DFT results

Pb<sub>31</sub>WSe<sub>32</sub> in Fmm2, no. 42 by HSE06 -> calculated band gap 0.00 eV
Ba<sub>2</sub>PtZn in P6<sub>3</sub>/mmc, no. 194 by vdW-DF-cx -> mass density 6.31 g/cc, formation energy ΔE<sub>cp</sub> relative to the most competing phases -21 meV/atom, electronic DOS g(E<sub>F</sub>) 0.61 per eV per atom
AgZn2InTe4 in I-42m, Sn on Zn's site by r²SCAN, against HSE06's band edges -> donor energy level below the bottom of the conduction band 0.75 eV, depth of the defect's deepest level from the nearer band edge 0.71 eV
BaSm<sub>5</sub>Al<sub>3</sub>Si<sub>9</sub>ON<sub>20</sub> in P1, no. 1 by HSE06 (remark: 4f levels left out) -> calculated band gap 4.02 eV
Nb<sub>4</sub>Au in R-3m, no. 166 by r²SCAN (remark: the magnetic order is undecided) -> net spin moment 0.08 Bohr magnetons per atom
Tb3NbO7 in C2221 by r²SCAN -> mass density 7.65 g/cc, formation energy ΔE<sub>cp</sub> relative to the most competing phases 3 meV/atom
NaBi<sub>3</sub>O<sub>4</sub>I<sub>2</sub> (104) surface in Amm2, no. 38 by r²SCAN -> E<sub>surf</sub> 0.44 J/m²
V<sub>2</sub>FeB<sub>2</sub> in P4/mbm, no. 127 by r²SCAN -> mean atomic volume 9.4 A^3/atom
Co<sub>15</sub>Sn(CO<sub>3</sub>)<sub>16</sub> in R-3, no. 148, gap: HSE06, wavelength: 589, thickness: 500 by an independent-particle absorption spectrum (r²SCAN+U, shifted to HSE06's gap) -> calculated absorption onset relative to the band gap 0.13 eV, n(589 nm) 1.87, Δn(589 nm) 0.238
MgCdTe<sub>2</sub> in R3m, no. 160 by the study of doping limits (r²SCAN, against HSE06's band edges) -> E<sub>CBM</sub> − E<sub>pin</sub> for n-type doping -0.16 eV, p-type pinning energy relative to the VBM 0.03 eV
Zn<sub>3</sub>Se<sub>2</sub>S in Cc, no. 9 by r²SCAN -> shear modulus G 32 GPa, E 83 GPa
Sc2TiO5 in Cmcm by r²SCAN -> shear modulus G 70 GPa, E 185 GPa
BaMn<sub>2</sub>Ru<sub>4</sub>O<sub>11</sub> in C2/c, no. 15, V<sub>O</sub> (q = 0), in the oxygen-rich limit by r²SCAN -> defect formation energy 3.23 eV
Fe<sub>2</sub>CoPdPt<sub>4</sub> in P4mm, no. 99 by r²SCAN -> mean atomic volume 14.1 A^3/atom
Er<sub>4</sub>SiSe<sub>3</sub> in I4/mmm, no. 139 by r²SCAN+rVV10 -> bulk modulus K 87 GPa
Fe<sub>3</sub>Ge<sub>2</sub> (01-12) surface in R-3m, no. 166 by r²SCAN -> E<sub>surf</sub> 1.45 J/m²
perovskite NdCu3Mn4O12 in Im-3, no. 204 by r²SCAN (remark: 4f moments left out; the magnetic order is undecided) -> maximum local magnetic moment 2.72 μ_B, saturation magnetisation μ_0M_s 0.61 T, modulus of the electron spin polarization P(E<sub>F</sub>) 100 %
LiAuS in Fddd, no. 70 by DD-r²SCANH with spin-orbit coupling -> excess of the smallest direct bandgap over the fundamental bandgap at the DD-r2SCANH level 0.00 eV
RbZr<sub>4</sub>S<sub>8</sub> in R-3m, no. 166 by r²SCAN -> mean atomic volume 29.6 A^3/atom
Pb3O4 in Pbam by a calculation of effective masses (r²SCAN on HSE06's structure, without spin-orbit coupling) -> energy separation to the next band at the valence band maximum 0.86 eV
PbNi<sub>2</sub>F<sub>6</sub> in P-31m, no. 162 by r²SCAN+U -> mass density 5.72 g/cc, formation energy ΔE<sub>cp</sub> relative to the most competing phases 16 meV/atom
GaNbO3 in R-3 by HSE06 -> calculated direct band gap 2.14 eV
BaCO<sub>3</sub> (11-20) surface in R3m, no. 160 by r²SCAN -> valence band maximum below the vacuum level 5.42 eV
Pt<sub>5</sub>PbSi in P4/mmm, no. 123 by r²SCAN -> net spin moment 0.00 Bohr magnetons per atom
CaRuO<sub>3</sub> (010) surface in Pnma, no. 62 by r²SCAN (remark: on the CaO side of (010), nearest to Ca and O) -> ΔE‡_diss(H<sub>2</sub>*, r²SCAN) 0.14 eV, r²SCAN barrier height E<sub>b</sub> for dissociative chemisorption of gaseous H<sub>2</sub> 0.021 eV, E<sub>TS</sub> for H<sub>2</sub> dissociation in r2SCAN 0.02 eV
LaZrPd6 in P4/mmm by r²SCAN -> average energy of a set of vacancies 1.19 eV
GeSb<sub>2</sub>Se<sub>4</sub> in R-3m, no. 166 by G0W0@r²SCAN (with r²SCAN's spin-orbit coupling added) -> calculated minimum direct band gap (G0W0+SOC) 0.42 eV, lowest direct bandgap relative to the fundamental bandgap (one-shot GW with spin-orbit interaction) 0.00 eV
B19 WIr by r²SCAN -> mass density 20.99 g/cc, formation energy ΔE<sub>cp</sub> relative to the most competing phases -26 meV/atom, cohesive energy per atom 7.85 eV per atom, electronic DOS g(E<sub>F</sub>) 0.59 per eV per atom
Zr6FeAl2 in P-62m by r²SCAN+rVV10 -> shear modulus G 53 GPa, E 136 GPa
CrIr<sub>3</sub> in P6<sub>3</sub>/mmc, no. 194 by r²SCAN -> bulk modulus K 312 GPa
LiLa3Ge3 in C2/m by r²SCAN -> formation energy per atom -0.85 eV per atom
In<sub>2</sub>SeS<sub>2</sub> in I4<sub>1</sub>md, no. 109, V<sub>S</sub> (q = 0) by r²SCAN -> vacancy-induced change in total magnetic moment 0.00 μ_B